{"compound": "monoclinic InGa₃AsSb₃", "space_group": "Cm, #8", "system": "(010) surface plane, 13.8 Å thin film", "method": "HSE", "work function Φ [eV]": 4.30}
{"compound": "KTl", "system": "film, in (11-20) orientation,, about 11 Å thick, with indium in place of the outermost thallium", "method": "r²SCAN", "work function Φ [eV]": 2.53}
{"compound": "cubic Sc₂PdAg", "space_group": "Fm-3m, #225", "system": "(110) surface plane, 9.4 Å thin film", "method": "r2SCAN+rVV10+SOC", "work function Φ [eV]": 3.60}
{"compound": "hexagonal YbNiAl", "space_group": "P-62m, #189", "system": "(10-10) surface plane, 5.7 Å thin film", "method": "BEEF-vdW", "work function Φ [eV]": 3.13}